Simulation summary

We ran r²SCAN on tetragonal intermetallic SrZnGa3 (I4mm) and found that its theoretical electronic band gap is 0.00 eV.
When monoclinic zirconium tantalum aluminum carbide Zr2Ta4Al3C3 (C2/c) is calculated with r²SCAN, the shear modulus μ is 119 GPa, the modulus of elasticity is 293 GPa, the Poisson's ratio ν is 0.23, the volumetric mass density is 9.38 g/cm³, the inverse volume compressibility is 179 GPa and the universal anisotropic index is 0.01.
We ran r²SCAN on tetragonal intermetallic Ag6AlSn (P4/mmm) (remark: metallic, and in good metals electrons carry most of the heat) and found that its Pugh's ratio B/G is 3.83, its longitudinal wave velocity is 3.75 km s⁻¹, its shear-wave speed c_s is 1.65 km s⁻¹, its average elastic wave velocity v_m is 1.86 km s⁻¹, its Θ_D is 213 K and its minimum phonon thermal conductivity is 0.58 W/m·K.
We ran r²SCAN on Ca4AuGa (C2/c) and found that its reflectance (λ = 450 nm) is 56 %, its reflectance (λ = 550 nm) is 63 %, its reflectance (λ = 633 nm) is 68 % and its reflectance (λ = 650 nm) is 68 %.
When HfNbB2 (Amm2) is calculated with r²SCAN, the ω_p is 4.86 eV, the v_F,rms is 5.75 ×10⁵ m/s, the ρ_0 × λ is 12.5 ×10⁻¹⁶ Ω m², the lowest plasma frequency ω_p is 3.43 eV, the maximum Drude plasma frequency is 6.73 eV and the product of resistivity and electron mean free path along the most favourable axis is 6.71 ×10⁻¹⁶ Ω m².
When Eu(OH)Br·2H2O (P4/nmm) is calculated with r2SCAN+rVV10, the formation energy from the elements is -1.51 eV per atom.
We ran r2SCAN+rVV10 shifted to the HSE06 gap on triclinic Mg3[BPO4(OH)3]2·6H2O (P-1) and found that its direct absorption onset at α = 1 μm⁻¹ is 8.05 eV, its theoretical offset of the absorption onset above the band gap is 0.86 eV, its direct absorption onset at α = 10 μm⁻¹ is 8.77 eV, its α at 589 nm (direct transitions only) is 0.00 per μm and its ideal solar cell efficiency for a 0.5 μm thick absorber with direct absorption only is 0.0 %.
We ran r2SCAN+rVV10 on rhombohedral ScP2S6 (R3) and found that its interband part of Im ε(ω) at a photon energy of 3 eV is 1.7 and its interband part of Im ε(ω) at a photon energy of 5 eV is 8.7.